We ran r²SCAN+U on the (120) surface of orthorhombic CaVO3 (Pnma) and found that its adsorption energy of H2O on a metal or metalloid ion is -1.07 eV, its adsorption energy of NH3 on a metal or metalloid ion is -0.97 eV and its adsorption energy of H2O on a metal or metalloid ion less that of NH3 is -0.10 eV.
When a Cu_i center in Ga4GeSb2Se (I-42m) is calculated with the study of a defect (r²SCAN, against HSE06's band edges), the defect's formation energy in mid-gap, under the growth that favours it is 1.45 eV and the interstitial's formation energy in mid-gap, from its element is 1.20 eV.
We ran r²SCAN+D4 on CuNb4Te2Se6 (C2/m) and found that its shear modulus is 24 GPa and its Young's modulus is 62 GPa.
We ran r2SCAN on the (211) surface of Nb2MoB2 (P4/mbm) and found that its work function is 4.06 eV.
When the (210) surface of Sn3Ge (P-4m2) is calculated with r²SCAN+rVV10, the surface energy is 0.83 J/m².
When a Cl_i center in Y3AlO6 (Cmc21) is calculated with r²SCAN, against HSE06's band edges, the defect's donor level, below the conduction-band bottom is 4.11 eV, the defect's acceptor level, above the valence-band top is 1.97 eV and the defect's deepest level, from the nearer band edge is 1.97 eV.
When inverse trirutile Cr2WO6 is calculated with a search for hops corrected in HSE06 (with a learned potential, which alone relaxed some or all structures), the migration barrier for interstitial Cu along the easiest path, by HSE06 is 0.415 eV.
When the (100) surface of BaGe2P2 (P42mc) is calculated with r²SCAN+rVV10, the ionization energy is 2.41 eV.
When YInSe3 (R3m) is calculated with rev-vdW-DF2, the density is 5.09 g/cm³ and the energy above competing phases is 28 meV/atom.
When LiMgPtAl (F-43m) is calculated with PBEsol, the formation energy is -0.72 eV per atom.
When Ag3InAl2Se6 (I-4) is calculated with HSE06+D3, the magnetic moment is 0.00 μB per atom.
We ran HSE06 on Li2HgSiO4 (Pmn21) and found that its computed least direct gap is 3.67 eV.
When the (130) surface of V3AsN (Cmcm) is calculated with PBEsol, the work function is 4.15 eV.
We ran r2SCAN on the (11-1) surface of RhSn8Ge15O48 (P1) and found that its surface energy is 0.91 J/m².
We ran r2SCAN on K2Nb3F9 (C2/m) and found that its formation energy is -3.03 eV per atom.
When half-Heusler LiInGe (F-43m) is calculated with r²SCAN+rVV10, the formation energy is -0.32 eV per atom.
When BaCu3O4 (Cmmm) is calculated with r2SCAN, the shear modulus is 41 GPa and the Young's modulus is 106 GPa.
We ran r2SCAN on the (001) surface of Sc3Se2S2 (C2/m) (remark: on (001), next to Sc and Se) and found that its barrier to splitting adsorbed H2 in r2SCAN is 1.72 eV, its barrier to splitting gaseous H2 in r2SCAN is 1.523 eV, its energy of H2's fragments side by side in r2SCAN is 0.74 eV and its transition-state energy for splitting H2 in r2SCAN is 1.52 eV.
We ran r²SCAN+rVV10 on BaGeN2 (Cmce) (no spin) and found that its volume is 16.4 Å³ per atom.
When YGG (Y3Ga5O12) is calculated with HSE06, the computed band gap is 5.35 eV. Measurements on Y3Ga5O12 (Ia-3d) find a band gap of 6.6 eV (garnet, 298 K).
When the (110) surface of MgBe2Te3 (Cmc21) is calculated with r2SCAN, the surface energy is 0.33 J/m².
We ran r2SCAN on La3AlC3 (P21/c) (no spin) and found that its formation energy is -0.19 eV per atom.
When clinopyroxene NaInGe2O6 is calculated with r2SCAN, the shear modulus is 43 GPa and the Young's modulus is 110 GPa.
When Sn5Se6 (C2/m) is calculated with r²SCAN+rVV10, the bulk modulus is 45 GPa.